Computed values

rutile germanium dioxide, Cu-for-Ge substitution, charge 0, spin 3/2, about Cs symmetry, nucleus: Cu with 6 O at 1.90 to 1.98 Å, part of the defect and with the most spin | HSE06 hybrid DFT | integrated spin magnetization in the atom's Voronoi volume 1.129 electrons | integrated s spin density inside the atomic PAW sphere -0.008 electrons | site-projected net spin of p character (PAW sphere) -0.013 electrons | integrated d spin density inside the atomic PAW sphere 1.152 electrons
4H-silicon carbide (space group No. 186), complex of a vanadium-for-Si substitution and a Mg-for-Si substitution, 4H polytype, charge 0, spin 1/2, on the hexagonal site of Si and the quasi-cubic site of Si, about C1 symmetry, nucleus: Si with 4 C at 1.85 to 1.89 Å, 1.85 Å from the atom with the most spin, the higher in isotropic coupling's size of 2 such | PBEsol on HSE06 geometries (remark: the isotropic part lacks core polarization) | isotropic hyperfine constant a(²⁹Si) 16.1 MHz | axial component b of the ²⁹Si hyperfine tensor (A∥ = a + 2b) -1.69 MHz
HfSiO₄ (amorphous), reaction Hf-O + HBr → Hf-Br + H-O of one molecule with one Hf-O bond, single site chosen for low TS energy, bond length: 1.99 Å, attacked Hf coordination: 5 O, leaving O coordination: 1 Si + 1 Hf, bond angle at that O: 109° | r²SCAN+rVV10 (remark: a learned potential made the glass; the attacked bond doesn't fully break) | transition-state ΔZPE with respect to the free molecule and the bare glass 0.00 eV
aqueous oxidation of the Si-Si bond of SiH-Si at a corner of a ten-atom cage cut from silicon and capped with H, as on a (111) face (a cluster model of silicon) by peracetic acid with HF, 3 extra explicit H2O, preassociated etchant at 1 mol/L, multistep oxidation | ωB97M-V/C-PCM//B3LYP-D4 (remark: this method missed its lab check; the change with temperature is unreliable) | log10 k (Eyring, per bond, k in s⁻¹, 80 °C, 1 M preassociated etchant) -8.7
amorphous gallium zinc oxide with an atomic Ga:Zn ratio of 5:1, H atom (neighbours Ga at 1.68 Å (which has 4 O), Zn at 1.76 Å (4 O); nearest O at 2.43 and 2.51 Å) at an O vacancy with one H 2.3 Å away (charge 0; as H on metal; the missing O was bonded to 3 Ga; the metals nearest to the vacant site are Ga at 1.8 Å, Ga at 2.0 Å, Ga at 2.2 Å, Ga at 3.1 Å and Zn at 3.4 Å) | HSE06 on r²SCAN geometries (remark: not checked against measurements; a learned potential made the glass; this form is never the stable one in HSE06) | Fermi contact term of the ¹H hyperfine interaction 43.7 MHz | smallest-magnitude principal value of the ¹H hyperfine tensor 41.3 MHz | ¹H A-tensor principal value (middle by absolute value) 41.8 MHz | ¹H A-tensor principal value (largest by absolute value) 48.1 MHz
amorphous indium zinc oxide with an atomic In:Zn ratio of 1:1, O atom (neighbours Zn at 1.95 Å (which has 4 O), In at 2.07 Å (5 O), In at 2.14 Å (6 O), In at 2.25 Å (5 O); 2.55 Å from the defect) at an O vacancy (charge 0; the missing O was bonded to 3 In and 1 Zn; nearest metals Zn at 1.6 Å, In at 2.0 Å, In at 2.0 Å, In at 2.9 Å and In at 3.1 Å), spectral broadening 1 eV, measured ZnO peak used as the energy calibration standard | r²SCAN with a full core hole (remark: not checked against measurements; a learned potential made the glass) | O K-edge XANES peak height (absolute cross section, peak 1 of 5) 0.88 Mb | absolute height of the 2nd of 5 peaks in the oxygen K-edge absorption spectrum 1.08 Mb | O K-edge XAS peak height (absolute cross section, 3rd of 5 peaks) 0.54 Mb | O K-edge absorption cross section at the 4th of 5 peaks 0.49 Mb | O K-edge absorption cross section at the 5th of 5 peaks 0.41 Mb
monoclinic ZrO2 (space group P21/c), La on Zr's site next to a vacancy of O, charge -2, spin 1/2, on the O site with 3 Zr at a mean 2.09 Å, about C1 symmetry, nucleus: Zr with 7 O at 2.11 to 2.26 Å, 3.27 Å from the atom with the most spin | HSE06 hybrid DFT (remark: hardly checked against measurements for such a metal; the orbital term is left out, and may be large; the isotropic part lacks core polarization) | ⁹¹Zr anisotropic hyperfine coupling constant b (A∥ = a + 2b) -6.13 MHz
β-Si3N4(0001) with 6.0 Si-H and 6.0 NH per nm², O atom (in HO2; bonded to H and O; donating an H bond to N) of reacted O2 (turned into HO2 (with H from the slab, on Si)), coverage 0.67 per nm² | r²SCAN ΔSCF on r²SCAN+rVV10 geometries (remark: not checked against measurements; other products may be lower; less sure, as electrons probably drifted into a level that the hole pulls down) | O 1s chemical shift referenced to the oxygen atom bonded to 2 H in the free H₂O molecule -2.51 eV | O 1s BE shift due to final-state effects, referenced to O with 2 bonded H neighbors in H₂O vapor -3.33 eV
clean (-111)-oriented monoclinic HfO₂ surface, C atom (bonded to H, C and 2 Co) of intact adsorbed dicobalt hexacarbonyl tert-butylacetylene, adsorption density 0.76 nm⁻² | r²SCAN ΔSCF on r²SCAN+rVV10 geometries (remark: not checked against measurements; at best metastable, as a reacted form is lower) | core-level C 1s binding-energy shift (relative to C bonded to H, C and 2 Co in gaseous CCTBA) -1.30 eV | initial-state part of the C 1s shift (relative to C bonded to H, C and 2 Co in gaseous CCTBA) -0.35 eV | final-state (screening) part of the C 1s shift (relative to C bonded to H, C and 2 Co in gaseous CCTBA) -0.95 eV
gaseous HfCpCl3, name: trichloro(cyclopentadienyl)hafnium | binary-encounter-Bethe (BEB) theory on G0W0 levels//ωB97X-D3(BJ) (remark: not checked against measurements) | total ionisation cross section σ_ion for 70 eV electrons 25.7 Å² | total ionisation cross section σ_ion for 100 eV electrons 24.7 Å² | total ionisation cross section σ_ion for 200 eV electrons 19.2 Å² | total ionisation cross section σ_ion for 500 eV electrons 11.1 Å² | total ionisation cross section σ_ion for 1000 eV electrons 6.70 Å²
reaction Ru(hfac)2(CO)2* → Ru(hfac)(CO)2* + hfac* on Ru(0001) precovered with 15.7 Zn per nm², 1.59 nm² cell, hfac: hexafluoroacetylacetonate | harmonic transition-state theory on RPBE//rev-vdW-DF2 (remark: DFT didn't follow the whole path; may be too fast, as any rise to the separated fragments isn't counted) | log10 of the reaction probability per gas-surface collision at 300 °C -24.8
amorphous phase of In-Ga-Zn-O with 2:1:1 cation stoichiometry, O atom (bonded to 2 In, 1 Ga and 1 Zn; 2.60 Å from the defect) at an O vacancy holding one H (charge -1; as H on metal; the missing O was bonded to 1 In, 1 Ga and 1 Zn; nearest metals Ga at 1.5 Å, In at 1.8 Å, Zn at 2.1 Å, In at 3.6 Å and In at 3.6 Å) | r2SCAN meta-GGA (remark: such values missed their lab check; a learned potential made the glass; it may ionize in a larger cell; metals trap two of the electrons, and in HSE06 such forms are almost never as stable as charge +1) | NQCC C_Q for ¹⁷O 3.32 MHz | electric field gradient asymmetry parameter 0.77
substitutionally Sn-doped MgZnO₂ (Pmc21, 6.25% of Mg sites, 1.3×10²¹ cm⁻³), long-range-ordered alloy, regularly spaced neutral dopants, constrained to the pristine r2SCAN cell, no SO coupling | HSE06 on r²SCAN geometries (remark: not checked against measurements) | calculated band centre of the second-lowest impurity band in the band gap above the VBM 1.98 eV | calculated onset of the second-lowest impurity band in the band gap above the VBM 1.81 eV | calculated highest energy of the second in-gap impurity band from the bottom above the top of the valence band 2.02 eV | occupation fraction of the 2nd-lowest gap-state impurity band 100 % | Sn weight of the second-lowest in-gap impurity band 34 % | weight on atoms neighboring Sn of the second-lowest impurity band in the band gap 51 %
O-site N with added H close to the a-HfO₂/a-In₂O₃ interface, z = 0.6 Å into amorphous In₂O₃, with z = 0 at interface 1 | HSE06 hybrid DFT (remark: one site in one model; a metastable level; the glass itself may hold the carrier; the passivant doesn't stay bonded at the defect; its depth differs with its charge; this method missed its lab check) | thermodynamic transition level ε(+1/0) relative to the valence band maximum of amorphous In₂O₃ 1.50 eV
α-quartz silica (space group No. 154), complex of a Ge-for-Si substitution and an Al-for-Si substitution, net magnetization 2 μB (q = +1), 1 μB (q = 0), metastable geometry for q = +1 | DD-r²SCAN + one-dimensional multiphonon theory with HSE06 coupling (remark: the pair isn't bound at some charges; from an extrapolated curve; near or past the s-wave limit, so it only shows fast capture; such values missed their lab check badly, and real capture can be far faster) | direct multiphonon hole capture cross-section at 300 K, charge state 0 1.9e-14 cm²
V_O near the amorphous-Al₂O₃/SnO(001) interface, 7.6 Å into the SnO from interface 1, total charge 0, reaction: the O vacancy + H2 → 2 H on its cations | r²SCAN+rVV10 (remark: one path at one site in one model; only H's modes are counted, with one too many at the saddle; not checked against measurements) | ZPE correction to Ea,fwd with ordinary hydrogen (protium) -0.028 eV | ZPE correction to Ea,fwd with D in place of H -0.020 eV | ΔE_ZPE,rev (H) 0.059 eV | zero-point correction to the reverse barrier with deuterium 0.042 eV | ZPE(final state) − ZPE(initial state), H isotope -0.087 eV | ZPE correction to ΔE_rxn with D in place of H -0.062 eV
first transition state in the aqueous cleavage of the Si-H bond of Si(OSiH3)2(SiH3)-H (a cluster model of silicon's native oxide) by OH⁻ with N(CH3)4⁺, 3 further explicit waters, etchant at 1 mol/L, its parts already together, associative path; at this point: Si-O forms and H transfer | ωB97M-V/SMD//B3LYP-D4 | Wiberg bond index (WBI) for the Si-H bond to the departing group 0.87 | intrinsic atomic orbital partial charge on the central silicon atom 1.20 e | leaving H atom charge (IAO) -0.19 e | Wiberg bond index (WBI) for the incipient Si–O bond 0.10
gas-phase oxidative-addition pathway from Ni(CO)₃ + PH₃ to NiH(PH₂)(CO)₃ | r²SCAN-D4//ωB97X-D3(BJ) (remark: the same calculation in ωB97M-V missed its lab check on transition metals' reaction enthalpies; a species has a lower, rearranged form) | molar reaction enthalpy ΔrH at T = 298 K 21.4 kJ/mol
gas-phase dissociation Zr(NCO)(NMe2)3 → Zr(NCO)(NMe2)2 + NMe2 | r²SCAN-D4//ωB97X-D3(BJ) (remark: not checked against measurements) | BDE at 0 K 3.62 eV
SiH₂Cl adsorbed on a CoSi(100) surface terminated by cobalt and silicon and already carrying 1.9 cyclopentadienyl ligands per square nanometer, cell cross-section 1.56 nm^2 | r²SCAN+rVV10//rev-vdW-DF2 (remark: the same calculation in rev-vdW-DF2 missed its lab check on clean surfaces; the slab's lower magnetic state isn't used; the clean surface's cell may differ in width) | change in adsorption energy relative to the clean surface (positive = weaker binding) 0.00 eV
the reaction WOCl4* → WOCl3* + Cl* on Si-terminated tetragonal WSi2(112) precovered with 12.1 O per nm², 1.24 nm² cell | rev-vdW-DF2 (remark: this method missed its lab check on clean surfaces' barriers; the surface itself rearranges; the layer rearranges into a higher form than its reference, and a lower one may exist; an adsorbed state may be short-lived; the barrier may be far too high, as the path may not begin at the reactant's lowest pose; may include a further rebuilding of the surface; a lower path, on which other bonds change too, may exist) | reverse barrier referenced to the products adsorbed separately 0.91 eV
clean (101) face of TiO₂ in the anatase structure, surface Ti atom (bonded to 5 O, and to F of the adsorbate; 0.7 Å below the adsorbate-free surface's top heavy atom; one of 2 alike) beside intact adsorbed ClF3, adsorption density 0.86 nm⁻² | r²SCAN ΔSCF on r²SCAN+rVV10 geometries (remark: its lab check passed, but had no case like this; at best metastable, as a reacted form is lower; less sure for a transition metal in a compound) | Ti 2p3/2 binding energy shift relative to the substrate peak 0.00 eV | Ti 2p3/2 core-level shift excluding final-state screening, relative to the same line of the substrate -0.22 eV | final-state contribution to the Ti 2p3/2 core-level shift relative to the substrate peak 0.22 eV
gallium dangling bond back-bonded to three nitrogen atoms near the interface of Si₃N₄ on polar GaN faces, 0.6 Å into the GaN from interface 1, the Ga face, (0001), of GaN against Si3N4, total charge 0, reaction: Ga• + H2 → Ga-H + H | RPBE (remark: one path at one site in one model; not checked against measurements) | reaction energy for infinitely separated reactants and products 1.56 eV
gaseous HfCl2Br, name: bromodichlorohafnium | binary-encounter-Bethe (BEB) theory on G0W0 levels//ωB97X-D3(BJ) (remark: not checked against measurements) | k_ion (Maxwellian electrons, kBT = 2 eV) 5.2e-16 m³/s | k_ion (Maxwellian electrons, kBT = 3 eV) 4e-15 m³/s | k_ion (Maxwellian electrons, kBT = 5 eV) 2.5e-14 m³/s | k_ion (Maxwellian electrons, kBT = 10 eV) 1.2e-13 m³/s
Co_Al at the coincidence-site-lattice interface between Al-terminated θ-CuAl₂(001) and Ta-terminated WC-type TaN(0001), areal solute density 1/1.08 nm⁻², commensurate 3:15 surface cells, θ = 15°, ε(TaN) = 0.1%, -3.7% | r2SCAN meta-GGA (remark: not checked against measurements; an idealized interface, with no sites tried inside the TaN; a lower, rearranged form isn't counted) | energy of the solute at its most stable segregation site minus that on a substitutional site in bulk CuAl₂ -0.78 eV
a (001) superlattice of perovskite SrZrO3 and BaZrO3, 1 and 1 cation planes in turn, stress-free, space group P21/m | r²SCAN+rVV10 (remark: not checked against measurements; its symmetry isn't settled) | mean bond distance around Sr 2.773 Å | length of the shortest bond to any strontium atom 2.595 Å | ECoN(Sr) 9.2 | maximum strontium offset with respect to its site in the ideal structure 0.07 Å | mean bond distance around Ba 2.888 Å | length of the shortest bond to any barium atom 2.649 Å
the aqueous reaction Si(OH)3(SiH2CH3) + HF → SiH3(CH3) + SiF(OH)3, undissociated molecules at 1 mol/L in pure water, no explicit solvent | LC-ωPBE-D3(BJ)/SMD//B3LYP-D4 (remark: checked against only a few measurements; the continuum hydrates HF too weakly) | Gibbs free energy of reaction at 25 °C -151.9 kJ/mol
a C vacancy near the interface of nitrided SiO2 on the polar faces of 4H-SiC, 3.2 Å into the 4H-SiC from interface 2, the C face, (000-1), of 4H-SiC against nitrided SiO2, at a site bonded to 4 Si, Fermi level at the VBM of 4H-SiC, against graphite | HISS (remark: one site in one model; includes a wider rearrangement of the stack; involves a charge that breaks a bond of the interface's own; not checked against measurements) | formation energy (q = -1) 6.62 eV | formation energy (q = -2) 10.20 eV
Ta2N (space group P-31m), interstitial Br, most stable site, Br next to 6 Ta and 3 N, host Ta/N displaced off the lattice sites, Br taken from HBr with release of H2 | r2SCAN meta-GGA (remark: not checked against measurements; the lowest interstitial has a host atom off its site, which may take a high barrier to reach; in the undisturbed crystal it would dissolve less, bind to vacancies more strongly and perhaps move faster; the small cell strains the interstitial, raising its energy) | energy of solution ΔE_sol (ZPE not included) 8.15 eV | solution energy E_sol including zero-point energy 8.16 eV
magnesium oxide (MgO), complex of a N-for-O substitution and a Li-for-Mg substitution, global-minimum configuration found for each charge state | HSE06 hybrid DFT (remark: the supercell may bias an open shell's anisotropy; not checked against measurements) | P_min (q = 0), lowest principal value of the elastic dipole tensor Pij (P > 0 for expansion) -0.2 eV | second-largest principal component of the elastic dipole tensor for charge state 0 (positive if the defect expands the lattice) 2.3 eV | P1 in the 0 charge state (elastic dipole principal values ordered P1 ≥ P2 ≥ P3, positive for dilatation of the crystal) 6.4 eV
reconstructed variant of F-bearing amorphous Al₂O₃, recoil ejection of F from the surface, single trajectory, F bonded to 2 Al atoms of the slab and 1.58 Å lower than the highest atom, given 9.44 eV of kinetic energy along the outward normal, 1.11 nm² supercell, T = 0 K | r²SCAN molecular dynamics (remark: a learned potential made the glass) | peak pull-back force F_max(F) 3.96 eV/Å | height of the F atom above its initial position when the force peaks 0.72 Å | polar emission angle as the F comes clear of the surface 23 ° | kinetic energy of the outgoing fluorine atom transverse to the surface normal as it comes free 0.24 eV | slab kinetic energy at the moment of F escape 0.30 eV | max atomic displacement (slab atoms, at the time of F escape) 0.38 Å
Cl segregated to the coincidence interface between Cu(111) and W(110), areal solute density 1/1.11 nm⁻², commensurate 10:8 surface cells, θ = 5.3°, ε(W) = -0.3%, -2.3% | DFT (PBEsol) (remark: not checked against measurements; an idealized interface, with no sites tried inside the W) | E_seg at the most favorable segregation site, relative to a substitutional site in bulk Cu (negative if bound) -0.29 eV